Calculated properties

crystal & symmetry & system & theory & remark & result & experimental value \\
\hline
orthorhombic W3Rh5 intermetallic & Amm2, orthorhombic & rhenium at the tungsten position (ReW) (site 1 of 3), 1 out of 12 & DFT (r2SCAN) & - & cell length a 4.386 Å; unit-cell parameter b 5.460 Å; c lattice constant 9.566 Å; ⟨d⟩ from the doped site to its 12 NNs 2.715 Å; ΔV_atom/V_atom -0.224 % & - \\
rhombohedral K3WO3F3 & R3, rhombohedral & sulfur at the oxygen position (SO), 1 out of 9 & hybrid DFT (HSE06) & - & calculated largest energy gap near the Fermi level 4.244 eV; calculated energy separation between the highest filled and lowest empty states 4.244 eV & undoped K3WO3F3 (phase not stated): band gap = 4.3 eV (single crystal, inter-band transition energy) \\
tetragonal lithium thallium selenide LiTlSe2 & I-42d, tetragonal & (110) surface plane, slab thickness = 4.2 Å & vdW-DF3-opt1 & doubtful: it includes the strain energy of another functional's geometry & γ_surf 0.4 J/m² & - \\
In2Se5 & I4/m & neutral In vacancy, 28-atom cell & mBEEF & - & total spin moment ms of the cell 3.003 μB; maximum site-projected spin moment 0.220 μB & - \\
trigonal Ca3PtGa3Sn2 intermetallic & P31m, trigonal & neutral tin vacancy (VSn), 27-atom simulation cell & HSEsol & - & density of states N(E) averaged over approximately EF ± 0.4 eV 0.281 states/eV per atom & - \\
rhombohedral indium sulphide & R-3c, rhombohedral & tellurium at the sulfur position (TeS), 1 out of 24 & DFT (PBEsol) & - & ΔE_sub 1.1 eV & - \\
Ta3AlC2 & P63/mmc & Hg substituting for Al, 25% Hg & DFT (PBEsol) & - & density of states N(E) averaged over approximately EF ± 0.4 eV 0.301 states/eV per atom & - \\
monoclinic nickel arsenide Ni5As & C2/m, monoclinic & (110) surface plane, slab thickness = 4.1 Å & hybrid DFT (HSE06) & - & density of states N(E) averaged over approximately EF ± 0.2 eV 0.544 states/eV per atom & - \\